DFT results

| crystal | functional | remark | result |
|---|---|---|---|
| selenium dioxide (100) [P4$_2$/mbc] covered by ScNi$_2$ (111) [Fd$\bar{3}$m] | r2SCAN+rVV10 | this method failed a lab check: work of separation | interfacial work of separation 7.83 J/m^2 |
| hafnium (0001) [P6$_3$/mmc] covered by praseodymium (0001) [P6$_3$/mmc] | r2SCAN+rVV10 | - | interfacial work of separation 2.62 J/m^2; shortest nearest-neighbour distance across the interface 3.20 Å; Φ(Pr) − Φ(Hf) -1.22 eV |
| scandium oxybromide/antimonene bilayer | HSE06 with r2SCAN's spin-orbit shift | - | calculated E$_g$(antimonene) 1.47 eV; calculated E$_g$(ScOBr) 4.83 eV |
| Fm-3m CeO2(111) on Fd-3m Si(111) | r2SCAN+rVV10 | - | interfacial work of separation 3.10 J/m^2; shortest nearest-neighbour distance across the interface 1.66 Å; interface dipole potential step ΔV 0.106 eV |
| 1L zirconium disulfide supported on ruthenium aluminide (110) | r2SCAN+rVV10 | the sheet didn't stay whole | ideal work of separation (unrelaxed) 2.16 J/m^2; sheet-to-surface distance 2.05 Å; work function Φ of the contact 4.84 eV; ΔE$_{vac}$ on adding the sheet 0.327 eV |
| silver indium sulfide (110) [I$\bar{4}$2d] covered by triiron silicide (110) [Fm$\bar{3}$m] | r2SCAN+rVV10 | this method failed a lab check: work of separation | interfacial work of separation 1.84 J/m^2 |
| Sb(0001) on LiYF4(112) (scheelite structure) | r2SCAN+rVV10 | - | separation between the metal and substrate slabs 2.64 Å |
| P-6m2 MoP(10-10) on Pmn21 Cu2CdSiS4(010), fit 3 | r2SCAN+rVV10 | - | shortest nearest-neighbour distance across the interface 2.24 Å; interface dipole potential step ΔV 0.351 eV |